Calculated properties

The band of the symmetric Ru-F stretch of F bonded to three Ru (one mode per cell) at the reacting site before the step F* + SiF3* → SiF4 (earlier: SiF4 dissociates at its bond to F) on pristine Ru(0001) slab (A_cell = 1.0 nm²) was studied in r2SCAN+rVV10 (remark: such values missed their lab check in r2SCAN+rVV10), where its harmonic frequency ω equals 382 cm⁻¹.

Within r2SCAN+rVV10, monoclinic (P21/c) ZrO2 with Ga on 6.25% of the cation sites and compensating vacancies on 1.56% of the O sites (clamped to the polar phase's (001) plane at +1% biaxial strain, in its own lowest orientation, one quasi-random Zr30Ga2O63 cell) (remark: not checked against measurements) is found to have a film energy relative to the polar orthorhombic phase (Pca2_1) film of -28.0 meV per formula unit.

Within rev-vdW-DF2, the band of the antisymmetric Ge-H stretch of GeH3 bonded to Ge (2 modes per cell) at the reacting site after the step Ge2H6(g) → GeH3* + GeH3* (at two bonded surface atoms (bare Ge and bare Ge)) on otherwise H-covered Si(110) (1.3 nm² cell) (remark: not checked against measurements; the product may have lower forms) is found to have a per-cell infrared absorption intensity for light polarized normal to the surface of 1.1 km/mol.

the gas-phase ion-pair formation e⁻ + Se(NHMe)(NEtMe) → Se(NEtMe)⁻ + NHMe⁺ (rearranged) + e⁻ was studied in CCSD(T)//ωB97X-D3(BJ) (remark: not checked against measurements), where its thermodynamic energy threshold E_thr at 0 K equals 6.49 eV.